{"formula": "AsB₃N₂", "sg": "P3m1", "xc": "BEEF-vdW", "enthalpy of formation [eV per atom]": -0.05}
{"formula": "AuPd₅Ta₄", "sg": "Cmmm", "xc": "PBEsol", "enthalpy of formation [eV per atom]": -0.30}
{"formula": "CdAlInGeSbAs3", "sg": "P1", "xc": "LDA", "enthalpy of formation [eV per atom]": -0.15}
{"formula": "GeSi₅Sn₂", "sg": "P3m1", "xc": "LAK", "enthalpy of formation [eV per atom]": 0.19}
{"formula": "Cu₂STe₃V", "sg": "Cm", "xc": "rVV10", "enthalpy of formation [eV per atom]": -0.24}
{"formula": "CdMg4STe4", "sg": "Imm2", "xc": "SG4", "enthalpy of formation [eV per atom]": -0.73}
{"formula": "AlHfPtPd", "sg": "F-43m", "xc": "TM", "remark": "doubtful: it includes the strain energy of another functional's geometry", "enthalpy of formation [eV per atom]": -0.90}
{"formula": "AlGaSc", "sg": "P6₃/mmc", "xc": "PET-OMat-S (machine-learned potential)", "enthalpy of formation [eV per atom]": -0.37}
{"formula": "N₄NbTi₃", "sg": "I4/mmm", "xc": "PET-OMAD-S (machine-learned potential)", "enthalpy of formation [eV per atom]": -1.77}
{"formula": "ZnLa2SiO6", "sg": "R-3", "xc": "r2SCAN", "enthalpy of formation [eV per atom]": -3.13}
{"formula": "LaPPd₅", "sg": "P4/mmm", "xc": "PET-OMat-S (machine-learned potential)", "enthalpy of formation [eV per atom]": -0.68}
{"formula": "CoPt₂Sn", "sg": "P4/mmm", "xc": "LDA", "remark": "not the ground state", "enthalpy of formation [eV per atom]": -0.26}
{"formula": "Ba4SnSiSe8", "sg": "Pm", "xc": "r2SCAN+rVV10", "enthalpy of formation [eV per atom]": -1.66}
{"formula": "ScZrGa", "sg": "I4mm", "xc": "PET-OMat-S (machine-learned potential)", "enthalpy of formation [eV per atom]": -0.38}
{"formula": "Au₂In₃Sb", "sg": "R3m", "xc": "mBEEF", "remark": "doubtful: it includes the strain energy of another functional's geometry", "enthalpy of formation [eV per atom]": -0.30}
{"formula": "Pb₂S₂SeSn₂Te", "sg": "Pmmm", "xc": "r2SCAN", "enthalpy of formation [eV per atom]": -0.46}